GaInSb2 (space group P3m1, No. 156) (under biaxial strain of -2% in the (10-10) plane) was studied in PET-MAD-S 1.6 (machine-learned potential), where its frequency of the lowest Γ-point optical mode (negative values denote imaginary frequencies) equals 39.17 cm^-1.
BaPbTi2O6 (space group Amm2) was studied in DFT (PBEsol), where its frequency of the lowest Γ-point optical mode (negative values denote imaginary frequencies) equals 54.04 cm^-1, its average ε∞ equals 6.587 and its static refractive index n(0) averaged over directions equals 2.566.
N2TiW (space group R-3m, No. 166) was studied in DFT (PBE), where its frequency of the lowest Γ-point optical mode (negative values denote imaginary frequencies) equals 119.3 cm^-1.
CNY2 (space group R-3m, No. 166) was studied in PET-OMat-S (machine-learned potential), where its frequency of the lowest Γ-point optical mode (negative values denote imaginary frequencies) equals 137.4 cm^-1.
TiFe3Ge8 (space group C222) was studied in SevenNet-0 (machine-learned potential), where its frequency of the lowest Γ-point optical mode (negative values denote imaginary frequencies) equals -82.94 cm^-1.
AlBiO6Sc2 (space group P-6m2, No. 187) was studied in DFT (PBEsol), where its frequency of the lowest Γ-point optical mode (negative values denote imaginary frequencies) equals -245.8 cm^-1.
Within DFT (PBE), GaIn2N4Sc (space group P3m1, No. 156) (at p = 2.5 GPa) is found to have a frequency of the lowest Γ-point optical mode (negative values denote imaginary frequencies) of 63.48 cm^-1.
Within PET-OMAD-S+D3(BJ) (machine-learned potential), In4S2SeTe (space group P3m1, No. 156) is found to have a frequency of the lowest Γ-point optical mode (negative values denote imaginary frequencies) of 21.58 cm^-1.
Within DFT (PBE), InGaP2 (space group Pmn21) (-2.25% biaxial strain in the (001) plane, other dimensions held) is found to have a frequency of the lowest Γ-point optical mode (negative values denote imaginary frequencies) of 58.24 cm^-1.
CaZnO2 (space group Cmmm) was studied in DFT (PBEsol), where its frequency of the lowest Γ-point optical mode (negative values denote imaginary frequencies) equals 63.47 cm^-1, its average ε∞ equals 3.808 and its static refractive index n(0) averaged over directions equals 1.952.
Within MACE-MPA-0 (machine-learned potential), PdFe2Co (space group P3m1) is found to have a frequency of the lowest Γ-point optical mode (negative values denote imaginary frequencies) of 72.33 cm^-1.
Within PET-OMat-S (machine-learned potential), Fe4O3S3 (space group R32, No. 155) (remark: not the ground state) is found to have a frequency of the lowest Γ-point optical mode (negative values denote imaginary frequencies) of 86.56 cm^-1.
BMnNb (space group P-62m, No. 189) was studied in PET-OMat-S (machine-learned potential), where its frequency of the lowest Γ-point optical mode (negative values denote imaginary frequencies) equals 189.8 cm^-1.
GeZrO4 (space group R-3m) was studied in DFT (PBEsol), where its frequency of the lowest Γ-point optical mode (negative values denote imaginary frequencies) equals 117.0 cm^-1.
Within DFT (PBEsol), L12 CuNi3 (at p = 6 GPa) is found to have a frequency of the lowest Γ-point optical mode (negative values denote imaginary frequencies) of 217.5 cm^-1.
Within r2SCAN+rVV10, GeHfO8Sn2 (space group Pm, No. 6) is found to have a frequency of the lowest Γ-point optical mode (negative values denote imaginary frequencies) of 43.61 cm^-1.